Computed values

- NbRh, (001) film, about 11 Å thick: HSE06 near-Fermi-level density of states (DOS, window half-width ≈ 0.2 eV) 0.571 states/eV per atom